First-principles data

crystal	case	method	⟨d(P–Ga)⟩ over 4 Ga neighbors of the defect P [Å]
hexagonal GaN	P-vacancy pair (P_{N}–V_{N}), charge state +1, C1 symmetry	PBEsol at r2SCAN's lattice	2.218